{"formula": "bare Cu(111) versus β-Si₃N₄(0001) with 6.0 OH and 6.0 NH per nm²", "case": "initial uptake of HfCl4 with no inhibitor, precursor at 10 Pa", "xc": "transition-state theory on rev-vdW-DF2//r2SCAN+rVV10 (no better than guessing on published processes)", "remark": "this method missed its lab check on sticking probabilities; first steps on ideal surfaces, not a film's selectivity; the limits are for a further step that takes 1 s or no time; the slab has a lower form; this approach missed its lab check on selectivity; uptake on hydroxylated Si3N4 may be too low", "lower limit of log10 of the uptake rate on Cu(111) over that on hydroxylated Si3N4 (150 °C)": -8.8, "lower limit of log10 of the uptake rate on Cu(111) over that on hydroxylated Si3N4 (250 °C)": -1.8, "lower limit of log10 of the uptake rate on Cu(111) over that on hydroxylated Si3N4 (350 °C)": -3.3, "upper limit of log10 of the uptake rate on Cu(111) over that on hydroxylated Si3N4 (150 °C)": 9.2, "upper limit of log10 of the uptake rate on Cu(111) over that on hydroxylated Si3N4 (250 °C)": 8.4, "upper limit of log10 of the uptake rate on Cu(111) over that on hydroxylated Si3N4 (350 °C)": 7.7}